* NiRh₄ [Immm, orthorhombic], (001) facet, film thickness 6.6 Å: r2SCAN density of states within about 0.2 eV of the Fermi energy 1.062 states/eV per atom, spin polarisation of the electronic states near the Fermi level -4.31 %, largest atomic spin magnetic moment 1.047 Bohr magnetons
* VPt7 [I4/mmm], (100) surface, 9.7 Å film: HSE06 density of states within about 0.2 eV of the Fermi energy 0.519 states/eV per atom, spin polarisation of the electronic states near the Fermi level 12.18 %, largest atomic spin magnetic moment 2.035 Bohr magnetons